r2SCAN+rVV10 gives AlF5LiRb (space group C2/c, #15) a formation energy per atom of -3.56 eV per atom.

HSE06 predicts that π-BO3Y has a formation energy per atom of -3.27 eV per atom.

r²SCAN predicts that KVWO6 (space group Cc) has a formation energy per atom of -2.44 eV per atom.

r²SCAN gives PSSc2 (space group P4/mmm, #123) a formation energy per atom of -1.96 eV per atom.

r²SCAN gives C9Fe5Lu9 (space group P21/m, #11) a formation energy per atom of -0.34 eV per atom.

r2SCAN+rVV10 predicts that O3PdZn (space group R-3, #148) has a formation energy per atom of -0.99 eV per atom.

HSE06 predicts that S2Si (space group I41/a, #88) has a formation energy per atom of -0.76 eV per atom. As measured, S2Si (Ibam) has a formation enthalpy of -250.6 kJ/mol (298 K).

r²SCAN predicts that SrSc2O4 (space group Cmcm) has a formation energy per atom of -3.62 eV per atom.

r2SCAN+rVV10 predicts that AsAu2SbTe2 (space group Cc, #9) has a formation energy per atom of -0.08 eV per atom.

r²SCAN gives LiSc3Se4 (space group I4/mmm, #139) a formation energy per atom of -1.83 eV per atom.

r2SCAN+rVV10 gives Ba3CdTe5 (space group P63/m, #176) a formation energy per atom of -1.48 eV per atom.

HSE06 predicts that Ba2Li3N4Nb (space group C2/c, #15) has a formation energy per atom of -0.86 eV per atom.

r2SCAN+rVV10 predicts that F30Hf5O2Tl10 (space group P-1, #2) has a formation energy per atom of -2.94 eV per atom.

r²SCAN gives In4NiSr (space group Cmcm, #63) a formation energy per atom of -0.40 eV per atom.

r2SCAN+U gives GeMn2O6 (space group P42/mnm, #136) a formation energy per atom of -1.86 eV per atom.

r²SCAN predicts that As2O6Sr (space group P-31m, #162) has a formation energy per atom of -1.93 eV per atom.

r²SCAN predicts that Ga5O8Zn (space group F-43m, #216) has a formation energy per atom of -1.90 eV per atom.

r²SCAN predicts that Li2Si (space group R-3m, #166) has a formation energy per atom of -0.23 eV per atom.

r2SCAN+rVV10 gives BeLiNiSi (space group F-43m, #216) a formation energy per atom of -0.34 eV per atom.

r²SCAN gives B3LuO6 (space group Ibam, #72) a formation energy per atom of -2.92 eV per atom.

r²SCAN predicts that ordered Sc0.125Al0.875N (space group Cm, #8) has a formation energy per atom of -1.61 eV per atom.

r2SCAN+rVV10 gives GeMg2Ni3 (space group R-3m, #166) a formation energy per atom of -0.35 eV per atom.

r²SCAN gives Al16Ba8O31 (space group P1, #1) a formation energy per atom of -3.27 eV per atom.

rev-vdW-DF2 predicts that Si3As2Se8 (space group Pccm) has a formation energy per atom of -0.21 eV per atom.